Calculated properties

Q: What does HSEsol give for Li2AlGaI8 (C2) (remark: doubtful: it includes the strain energy of another functional's geometry)?
A: The enthalpy of mixing ΔH_mix from the I-4 end members LiGaI4 and LiAlI4 is 0.040 meV atom⁻¹.